When Sr15Ni5O24 (strontium nickel oxide) (space group Pmmm) is calculated with r2SCAN meta-GGA, the oxygen p-band centre (occupied states only) is -1.73 eV.

We ran r2SCAN+rVV10 on GaNbMoO7 (gallium niobium molybdenum oxide) (space group P21) (no spin) and found that its density is 5.54 g/cm3 and its cohesive energy of the solid is 5.93 eV/atom.

We ran r2SCAN+rVV10 on TiRu2O7 (space group Pnna) and found that its computed smallest direct band-gap energy Eg,dir is 0.40 eV.

We ran r2SCAN meta-GGA on Cs5KAsI3 (space group P21/c) and found that its magnetization M is 0.0 μ_B/atom.